First-principles data

When Sr2Ca2MgCdP4 (Cm) (+2% uniaxial strain along [100]) is calculated with GW (G0W0@HSE06), the calculated minimum direct energy gap is 2.241 eV.
When V4Mn5 (I4/mmm) (+3% shear strain between [001] and [100]) is calculated with r²SCAN, the DOS within ~0.2 eV of E_F is 0.852 states/eV per atom, the E_strained − E_unstrained is 3.320 meV per atom and the shearing stress is 2.972 GPa.
When MnGeN2 (R-3m) is calculated with SevenNet-l3i5 (machine-learned potential) (remark: not the ground state), the average volume per atom is 11.2 Å³ per atom.
When GeSi3 (P-4m2) is calculated with MACE-MPA-0 (machine-learned potential), the bulk modulus is 80 GPa.
When KLaHf2O6 (P4/mmm) is calculated with HSE, the calculated minimum direct energy gap is 5.244 eV.
We ran OFR2 on Ta3Ag (Pm-3n) and found that its DOS within ~0.2 eV of E_F is 1.455 states/eV per atom.
When C2H7N3O2 (P-1) is calculated with rVV10, the effective mass of electrons is 3.35 mₑ.
We ran r2SCAN+rVV10 on Pt5Cu3 (Cmmm) and found that its average volume per atom is 13.8 Å³ per atom.
When Al3GaBP5 (Cm) (+2% uniaxial strain along [001]) is calculated with GFN1-xTB (tight binding), the E_strained − E_unstrained is 2.055 meV per atom and the stress along the uniaxial loading direction (positive for tension) is 1.719 GPa.
When ZrSn2PtSe8 (P2/m) is calculated with HSE06+D3, the average volume per atom is 25.8 Å³ per atom.
When Zr4P3O (Cmmm) is calculated with SevenNet-l3i5 (machine-learned potential), the formation enthalpy is -1.56 eV per atom.
When Ta3Y2S6 (R32) (on the lattice of Ta3In2S6) is calculated with AM05, the DOS within ~0.4 eV of E_F is 0.564 states/eV per atom.
We ran r2SCAN+rVV10 on Ta4Cu (I4/m) and found that its average volume per atom is 16.8 Å³ per atom.
When ZrTiPt2Si2 (P-4m2) is calculated with rSCAN, the effective mass of electrons is 0.54 mₑ.
When HfCuIr2Co2Al2 (P-4m2) (+3% biaxial strain in the (001) plane, other dimensions held) is calculated with r²SCAN (remark: doubtful), the E_strained − E_unstrained is 32.67 meV per atom.
When LiO2Br (P42/ncm) (-1.2% biaxial strain in the (001) plane) is calculated with rev-vdW-DF2, the average volume per atom is 14.0 Å³ per atom.
When Fe3ZnCd2 (P4/mmm) is calculated with GGA-PBEsol, the lowest zone-center optical phonon frequency (negative if imaginary) is 75.92 cm-1.
When CsCrSe2 (R-3m) is calculated with WC, the formation enthalpy is -0.78 eV per atom.
When MgAg2TeSe4 (Imma) (Imma order with 62% unlike pairs) is calculated with GGA-PBEsol, the DOS within ~0.4 eV of E_F is 0.401 states/eV per atom and the energy relative to the Imma ordering with 46% unlike pairs is 6.943 meV per atom.
We ran AK13 on α-cristobalite GeO2 (+2.4% biaxial strain in the (100) plane) and found that its effective mass of electrons is 0.66 mₑ.
We ran r²SCAN on Hf2TiSiC4 (P3m1) (P3m1 order with 40% unlike pairs) and found that its average volume per atom is 13.7 Å³ per atom.
We ran HSE on KMn2F7 (Cmmm) and found that its maximum site-projected spin moment is 3.443 μB.
When xenotime ErPO4 is calculated with HSE, the maximum site-projected spin moment is 2.964 μB.
When HfTiNi2Cu2In2 (P-4m2) (P-4m2 order with 67% unlike pairs) is calculated with r²SCAN, the DOS within ~0.4 eV of E_F is 0.741 states/eV per atom and the energy relative to the P-4m2 ordering with 100% unlike pairs is 172.8 meV per atom.